crystal	symmetry	case	method	remark	result
half-Heusler ScNiSb	No. 216	+1% (111) biaxial strain	DFT-LDA	-	energy relative to the unstrained cell 2.458 meV/atom; mean in-plane stress, positive in tension 2.279 GPa
wurtzite ZnO	P63mc	-1.6% biaxial strain in the (0001) plane	PET-MAD-S 1.6 (machine-learned potential)	-	energy relative to the unstrained cell 4.290 meV/atom; mean in-plane stress, positive in tension -3.668 GPa
PbTiO3	No. 99	+3% biaxial strain in (001), no Poisson relaxation	PET-OMAD-S (machine-learned potential)	-	energy relative to the unstrained cell 21.02 meV/atom; mean in-plane stress, positive in tension 8.190 GPa
Ca3PCl3	No. 221	-3% (001) biaxial strain	DFT-LDA	-	energy relative to the unstrained cell 19.64 meV/atom; mean in-plane stress, positive in tension -4.600 GPa
SnSi5	No. 119	-1.5% (001) biaxial strain	LAK	-	energy relative to the unstrained cell 5.393 meV/atom; mean in-plane stress, positive in tension -2.562 GPa
gamma-TiAl	P4/mmm	-1.5% biaxial strain in the (001) plane	optB88-vdW	doubtful	energy relative to the unstrained cell 3.783 meV/atom
2H-SiC	-	[0001] axis strained uniaxially by +2.4%	PET-MAD-S 1.6 (machine-learned potential)	-	energy relative to the unstrained cell 8.858 meV/atom; uniaxial stress, positive in tension 11.36 GPa
zinc-blende InP	-	[001] axis strained uniaxially by +1.5%	GFN1-xTB (tight binding)	-	energy relative to the unstrained cell 0.891 meV/atom; uniaxial stress, positive in tension 0.736 GPa
antifluorite Na2Se	No. 225	+1% biaxial strain in (111), no Poisson relaxation	PET-OMAD-S (machine-learned potential)	-	energy relative to the unstrained cell 0.879 meV/atom; mean in-plane stress, positive in tension 0.526 GPa
rock-salt MgO	-	shear strain of +4.5% between the [001] and [110] directions	CHGNet 0.3.0 (machine-learned potential)	-	energy relative to the unstrained cell 5.318 meV/atom; shear stress 3.953 GPa
Ti2CGe MAX phase	-	[0001] axis strained uniaxially by +0.75%	r2SCAN meta-GGA	-	energy relative to the unstrained cell 0.606 meV/atom; uniaxial stress, positive in tension 1.958 GPa
rock-salt SrS	-	+1.5% (111) biaxial strain	DFT (PBEsol)	-	energy relative to the unstrained cell 3.385 meV/atom; mean in-plane stress, positive in tension 1.366 GPa